Compound	Space group	System	Method	Remark	Result
monoclinic Ba₄As₂ClI	P2/m, no. 10	sulfur substituting for chlorine, 1-in-4 replacement	HSE06	-	substitution energy E_sub 1.5 eV
tetragonal MgBeSe₂	I-42d, no. 122	-	r²SCAN	-	directional harmonic mean hole mass ⟨1/m_h*⟩⁻¹ 0.573 mₑ
Mn6Al11Tl	C2/m	close pair	GGA-PBEsol	not the ground state	density of states within about 0.4 eV of the Fermi energy 0.553 states/eV per atom; spin polarization P close to the Fermi level -31.24 %; net magnetic moment of the simulation cell (spin only) 20.34 μ_B; max. atomic spin moment m_s 2.024 μ_B; E_int of the pair (< 0 for attraction) -0.077 eV
monoclinic CaBiO₃(010) surface	P2₁/c, no. 14	thickness t = 9.0 Å	GGA-PBEsol	-	CBM depth below vacuum 4.7 eV
monoclinic AgAlSSe	Cc, no. 9	-	rMS-RPBEl	-	electron band mass 0.19 mₑ
tetragonal Ca₂Au₂Zn	P4/mbm, no. 127	-	PET-MAD-S 1.6 (machine-learned potential)	-	G_VRH 16.87 GPa; E_Hill 45.77 GPa; C11 59.10 GPa; C12 50.14 GPa; C13 45.26 GPa; C33 81.46 GPa
orthorhombic Ba₄Al₄P₄ON	Cmmm, no. 65	-	r2SCAN-L	-	average volume per atom 24 Å³/atom
trigonal Pt₅Se₈Te₂	P-3m1, no. 164	sulfur substituting for selenium (site 3 of 4), 1-in-24 replacement	WC	-	density of states within about 0.4 eV of the Fermi energy 0.311 states/eV per atom